Calculated properties

hybrid DFT (HSE06) gives the point defect P_In in zinc-blende InP (#216) (N↑ − N↓ equivalent to 0 μB at q = +2 and 1 μB at q = +1) (remark: such energies were too low in their lab check) a vertical emission energy for radiative capture of an electron by the defect in charge state +2 of 0.09 eV, a vertical absorption energy for exciting an electron from the defect at charge +1 to the conduction band of 0.90 eV, a vertical PL energy, valence band hole captured by the defect at q = +1 of 0.45 eV and a vertical optical transition energy for hole ionization at q = +2 of 1.26 eV.
DFT (r2SCAN) gives Ti at the Σ5 (310)[001] symmetric tilt grain boundary in fcc Cu (substituting for Cu, 1.24 solute atoms per nm²) (remark: the functionals differ on the solute's moment) a μ(Ti solute) of 0.41 Bohr magnetons.
hybrid DFT (HSE06) predicts that the F_i–Mg_Si pair in alpha-quartz SiO2 (energetically preferred configuration in each charge state) (remark: the supercell may bias an open shell's anisotropy; not checked against measurements) has a lowest principal value of the elastic dipole tensor for q = -2, E_F = E_VBM (positive = expansive) of 0.8 eV, a median eigenvalue of P_ij for q = -2 and E_F = E_v (positive = lattice expansion) of 5.3 eV and a P_max(q = -2, E_F = E_VBM), largest eigenvalue of the elastic dipole tensor (positive = expansion) of 7.7 eV.
HSE06 on r²SCAN geometries predicts that a Zn atom (with a share of the trapped electrons; neighbours O at 1.93, 2.01 and 2.05 Å; nearest metal Ga at 2.50 Å; 2.74 Å from the defect) at interstitial H (charge -1; as a hydroxyl; nearest metals Zn at 2.4 Å, Zn at 2.4 Å, Zn at 2.6 Å, Zn at 2.7 Å and Zn at 3.2 Å) in amorphous Ga-Zn oxide (Ga:Zn = 1:1) (remark: such values missed their lab check; a learned potential made the glass; metals trap two of the electrons; includes a lasting rearrangement of the glass) has a C_Q (e²qQ/h) of ⁶⁷Zn of 17.0 MHz and an EFG asymmetry parameter η of 0.65.
r²SCAN+rVV10 predicts that the etch step (*N)2(*NH)SiCl + HF(g) + HF(g) → (*N)2SiClF + *NH2 + HF(g) (HF breaking the Si-N back bond (to *NH), with a second HF as the proton's relay) on (0001) face of beta-Si3N4 bearing 6.0 chlorine atoms and 6.0 NH groups per square nanometer (simulation box with 1.50 nm² in-plane area) (remark: one edge is a state of the slab's back) has a calculated pre-reaction bandgap of the thin slab with surface states of 4.57 eV.
LAK on r²SCAN geometries predicts that an O atom (bonded to 3 In and 1 Zn; 3.67 Å from the defect) at an O vacancy (charge +2; the missing O was bonded to 3 In; nearest metals In at 1.8 Å, In at 2.4 Å, In at 2.5 Å, In at 3.2 Å and In at 3.3 Å) in non-crystalline In–Ga–Zn oxide with [In]:[Ga]:[Zn] = 10:1:1 (remark: such values missed their lab check; a learned potential made the glass) has a ¹⁷O QCC (C_Q) of 3.36 MHz.
one-shot HSE06 on r²SCAN+rVV10 orbitals and geometries gives a (0001) slab in vacuum with 6 cation layers cleaved from bulk wurtzite ZnO (space group P6_3mc) (2×2 lateral cell of 36 Å², positive face decorated with OH⁻ and negative face with H⁺, 2 per face per cell) (remark: not checked against measurements) a surface formation energy (mean of both faces, relative to the crystal and free H2O at 0 K) of 0.4 J/m² and an E − E(bulk P63mc wurtzite + free H2O) at 0 K of 83.6 meV per cation.
RPBE on r²SCAN geometries predicts that Be on Si's site in TaSi2 (P6222) (remark: not checked against measurements) has a dissolution energy of Be with elemental bulk Be and Si as reference states of 0.37 eV.
r²SCAN on r²SCAN+rVV10 geometries gives a C atom (bonded to H and 2 C, and to Mo of the surface; C-C 1.44 to 1.47 Å, C-surface Mo 2.17 Å; one of 3 alike) of intact adsorbed NiCp2 on pristine Mo(110) (adsorbed at a surface density of 0.89 × 10¹⁴ per cm²) (remark: partly dissociated, with a bond stretched by over 18%; at best metastable, as a reacted form is lower) a C Bader charge (ground state) of -0.22 e, a Q_Bader of C (final state, incl. core-hole charge) of -1.26 e, a Bader electrons gained by the adsorbate upon core-hole creation (overestimates the charge transfer) of 0.86 and a spread of the C 1s initial-state shifts across like atoms (highest minus lowest) of 0.15 eV.
DFT (r2SCAN) predicts that Os on W's site in WC (P-6m2) has a q_Bader(Os) of 0.61 e, a μ(Os) of 0 Bohr magnetons, an Ω_rel of -1.4 Å3, a minimum Os-C distance of 2.19 angstrom and a minimum Os-W distance of 2.84 angstrom.
LAK ΔSCF on r²SCAN geometries predicts that an In atom (neighbours O at 2.07, 2.22, 2.24, 2.25, 2.26 and 2.32 Å; nearest metal Ga at 3.10 Å) in non-crystalline In–Ga–Zn oxide with [In]:[Ga]:[Zn] = 1:3:2 (melt-quench model no. 8, without defects) (remark: not checked against measurements; a learned potential made the glass) has an In 3d XPS binding energy shift vs. the mean over In atoms in the defect-free film of 0.21 eV.
hybrid DFT (HSE06) gives an O vacancy with added F near the interface of monoclinic HfO2(001) on amorphous SiO2 (6.2 Å into the amorphous SiO2 from interface 1) (remark: one site in one model; not checked against measurements) a binding energy with respect to atomic F (positive = exothermic binding), q = +1 → +1 of 6.78 eV, a binding energy with respect to atomic F (positive = exothermic binding), q = 0 → 0 of 3.32 eV and a binding energy (positive if bound) relative to a free F atom (Fermi level at the CBM of monoclinic HfO2) of 4.72 eV.
LAK on r²SCAN geometries predicts that an O atom (bonded to 3 In and 1 Ga; 3.98 Å from the defect) at interstitial H (charge -1; as H on metal; nearest metals In at 1.9 Å, In at 2.2 Å, Ga at 2.8 Å, Zn at 2.9 Å and In at 2.9 Å) in non-crystalline In–Ga–Zn oxide with [In]:[Ga]:[Zn] = 3:1:1 (remark: such values missed their lab check; a learned potential made the glass; usually not the lowest form at this charge) has a ¹⁷O QCC (C_Q) of -1.47 MHz.
RPBE//r²SCAN+rVV10 gives the reaction Ga(OiPr)* + F* + iPrOH(g) → Ga(OiPr)2* + HF(g) at a top Ga atom (originally bonded to 5 F) on GaF3(01-12) at its fivefold site (2.01 nm² cell) (remark: not checked against measurements; a state may be metastable) a reaction energy of ligand uptake of 1.41 eV.
r²SCAN+rVV10 predicts that the etch step Br2(g) → Br (on a further Ge) + Br (on the site's own Ge), with the surface's Ge-Ge and Ge-Ge (the named bond) parted (the first reaction of Br2 near the Ge-Ge back bond of (*Ge)2GeBr2; once the site has reacted with 1 HBr) on Ge(111), with one H on each top Ge atom (1.25 nm² cell) has a Br–Br distance at the saddle point, bond broken by the reaction of 2.48 angstrom and an ω_imag at the TS, lower bound on its absolute value of 50 1/cm.
DFT (r2SCAN) predicts that an O atom (neighbours Ga at 1.88 Å (which has 4 O), Ga at 1.91 Å (5 O), Ga at 2.07 Å (5 O)) in amorphous indium-gallium oxide (1:5 In:Ga) (melt-quench model no. 3, without defects) (remark: not checked against measurements; a learned potential made the glass) has an initial-state chemical shift of the O 1s binding energy from its mean in the defect-free film of 0.05 eV.
ωB97X-D3(BJ) gives the transition state of the gas-phase protolysis Ti(CH3O)3Cl + CH3OH → Ti(CH3O)4 + HCl (singlet path) an incipient H–Cl bond distance of 1.52 angstrom and a Mayer bond order of the forming H-Cl bond of 0.58.
r²SCAN+rVV10 gives a shorted capacitor of wurtzite Al0.86Sc0.14N (0001) between Mo-ended MoN(0001) electrodes (8 cation planes thick, ordered alloy with zigzag chains of the rarer cation, NiAs-type MoN strained to fit the film, abrupt single-domain model) (remark: not checked against measurements) a ratio of the out-of-plane polarization in the middle of the film to that of the bulk of 102 %.
hybrid DFT (HSE06) predicts that the C_i–Mg_Si pair in 4H-SiC (4H polytype, charge -1, spin 1/2, on the quasi-cubic site of Si, about Cs symmetry, nucleus: Si with 4 C at 1.82 to 1.91 Å, 3.28 Å from the atom with the most spin, mean of 2 alike) (remark: rough, as it's sensitive to the k-mesh; the isotropic part lacks core polarization) has a ²⁹Si A-tensor principal component of least magnitude of -11.0 MHz, a median-magnitude eigenvalue of A(²⁹Si) of -11.2 MHz and a largest-magnitude principal component of A(²⁹Si) of -11.5 MHz.
rev-vdW-DF2 gives an ordered monolayer of the carboxylic acid C7HF5O2 (R-COOH → RCOO* + H*, R = pentafluorophenyl, H* on a surface anion) on anatase-type TiO2 with a clean exposed (101) plane (molecules packed at 3.45 per nm², 2 to a cell) (remark: this kind of calculation missed its lab check; such changes were mostly too negative) a WF shift vs. uncoated substrate (flat-band vacuum-level step) of -0.01 eV.
r²SCAN+rVV10 predicts that the band of the rock of CH3 bonded to Al and Ru (the higher in wavenumber of 2 such; one mode per cell) at the reacting site after the step AlMe3 → AlMe2* + Me* on bare Ru(0001) surface (computational cell 1.0 nm² in area) (remark: such values missed their lab check in r2SCAN+rVV10; the product may have lower forms) has a harmonic frequency of 692 1/cm and a harmonic frequency with H replaced by D of 524 1/cm.
LDA on PBEsol geometries predicts that Pd randomly substituted for Co in cobalt silicide CoSi2 (#225) (c = 12.1/100 per lattice site, or 36% relative to Co sites only) has a g(E_F), electronic density of states per atom at the Fermi level of 0.27 states/(eV atom).
RPBE on r²SCAN geometries gives Ti migration by the vacancy mechanism in Mo2C (Pbcn) (on Mo's site, paired with a vacancy of Mo, axes a < c < b, rich limits set by the pure elements or spontaneous vacancies, ignoring other compounds) (remark: the same calculation in r2SCAN missed its lab check; diffusion in real samples may be far faster) an activation energy for diffusion including vacancy formation in the molybdenum-rich limit of 5.05 eV and an activation energy for diffusion including vacancy formation in the carbon-rich limit of 4.78 eV.
DD-RSH-CAM predicts that the point defect Cr_Zn in ordered ZnSe0.25S0.75 (#215) (atomically ordered alloy) (remark: this method missed its lab check) has a highest stable charge state of 1 e and a lowest charge state that is stable of -1 e.